Computed values

* silanol-terminated SiO₂(101) in the α-cristobalite structure, αOH = 4.9 OH/nm² (single silanols only), reaction O-Zr(NMe2)3* + NH3 → O-Zr(NH2)(NMe2)2* + HNMe2 (co-reactant's ligand exchange; following O-H* + Zr(NMe2)4 → O-Zr(NMe2)3* + HNMe2; the grafted Zr is bonded to one O and one OH of the surface), 1.63 nm² surface cell: HSE06-D3(BJ)//r2SCAN+rVV10 (remark: r2SCAN+rVV10 missed its lab check on barriers; a barrierless path may exist; a lower path may exist) activation barrier from the adsorbed state 1.15 eV, ETS relative to separated reactants 0.51 eV
* reaction Ir(cod)* + O* → Ir* + cyclo[CH(O)CH2CH2CHCHCH2CH2CH]* on Ir(211), cod: 1,5-cyclooctadiene: rev-vdW-DF2 (remark: this method puts whole depositions too far uphill) reaction energy with each species adsorbed separately 1.05 eV
* 4H-SiC, W_Si, Si_k site, net magnetic moment 0 μB when the charge is +2 and 1 μB when it is +1: HSE (remark: such values missed their lab check) full width at half maximum of the emission band at 0 K for electron capture at charge +2 0.38 eV, spectral width of the emission at T = 0 K (h⁺ capture, initial q = +1) 0.39 eV
* wurtzite AlN with a B cation site fraction of 25% and every dopant column along c fully occupied, free of stress, Al₃₆B₁₂N₄₈ per cell, easiest unconstrained route found for 180° polarization switching in 48 formula units: r²SCAN (remark: not checked against measurements) barrier height for polarization switching 82.8 meV per formula unit
* unsupported 5-cation-layer Hf₀.₅Zr₀.₅O₂ (111) slab cleaved from the monoclinic P21/c phase, hafnium planes alternating with zirconium planes, each surface having 2 oxygen atom(s) per 49 Å² cell replaced with 2 fluorine atoms apiece: one-shot HSE06 on r2SCAN+rVV10 orbitals and geometries (remark: not checked against measurements; the k-mesh can miss a band edge) E_vac − E_VBM at the surface with the higher E_vac 9.26 eV, ionization energy (IE) on the side with the lower vacuum energy 9.21 eV, electron affinity of the surface with the higher vacuum level 3.65 eV, electron affinity Eea of the termination with the lower vacuum energy 3.60 eV, theoretical bandgap (counting any surface states) 5.61 eV
* amorphous HfO₂ with 6.7×10¹⁴ OH/cm², reaction HfCl4 → HfCl3* + Cl* at a full inhibitor layer of iodoethane (bound by EtI → C2H5* + I*; 1.7 per nm²), 1.19 nm² supercell: r2SCAN+rVV10 (remark: one patch of a glass that a learned potential made) min of the two reacting Hf-O distances at the TS 2.02 Å, longer reacting Hf-O distance at the transition state 3.12 Å, min of the two reacting Cl-Hf distances at the TS 2.58 Å, longer reacting Cl-Hf distance at the transition state 3.38 Å
* Gd–Sc co-doped polar o-phase Hf₀.₅Zr₀.₅O₂ (Pca2_1) with Gd on 3.12% and Sc on 3.12% of cation sites, compensated by vacancies on 1.56% of O sites, fully relaxed, one Hf₁₅Zr₁₅GdScO₆₃ SQS, uniform switching through the tetragonal P4_2/nmc structure: r2SCAN+rVV10 (remark: not checked against measurements) barrier height for polarization switching 42.7 meV per formula unit, end-point energy difference of the switching path (final minus initial) at fixed dopant arrangement 13.2 meV per formula unit, Ps = ΔP/2 along the c axis 48.5 μC cm⁻²
* gaseous SnCl(thf), name: chloro(tetrahydrofuran)tin: ωB97M-V//ωB97X-D3(BJ) (remark: not checked against measurements) adiabatic EA with the anion optimized to a complex of weakly interacting fragments 0.97 eV
* H at the (20-21)[1-210] symmetric tilt grain boundary in hcp Ru, 1.39 solute atoms per nm²: RPBE (remark: the same calculation in r2SCAN missed its lab check) segregation energy at the most stable site, relative to the most stable site in bulk Ru (negative = bound) -0.23 eV
* single tungsten adatom on tungsten (110) with antimony on a quarter of the top-layer lattice sites: r2SCAN+rVV10 (remark: the adatom is metastable, as it's lower once it enters or rearranges the surface; the adatom is partly embedded, or the surface buckles under it; the added element's arrangement is assumed) place-exchange energy with a surface atom -3.792 eV
* stack of two identically oriented MoS₂ monolayers gliding from the AbA BcB to the AbA CaC arrangement, ε_biaxial = -4%, registry given bottom first, anions in caps: r2SCAN+rVV10 (remark: not checked against measurements) max. interlayer shear stress 434 MPa, monolayer C11^2D 191.5 N/m, monolayer C12^2D 44.3 N/m
* gaseous tetramethoxotitanium (Ti(OMe)4), C atom (bonded to 3 H and O; one of 4 alike), isolated molecule: r2SCAN+rVV10 shortest C–H bond 1.09 Å, d_max(C–H) 1.10 Å, internuclear distance of the carbon-oxygen bond 1.40 Å